Task: estimate the hybrid DFT (HSE06) result for the sodium lithium thallium iodide Na2LiTlI4 (Cmmm, No. 65) (under biaxial strain of +0.5% in the (010) plane).
Answer: theoretical direct band gap 4.083 eV

Q: What does hybrid DFT (HSE06) give for the cesium rubidium indium iodide CsRb2InI6 (R3, No. 146) (lattice fixed to that of CsRb2YI6)?
A: The theoretical direct band gap is 2.871 eV.

Task: estimate the sX-LDA result for CuAu-type CuInS2.
Answer: theoretical direct band gap 1.218 eV
Experimentally, CuInS2 (chalcopyrite, I-42d) has a band gap of 1.5 eV.

Q: What does DFT-LDA give for AcAgOSe (P4/nmm, No. 129)?
A: The theoretical direct band gap is 0.981 eV.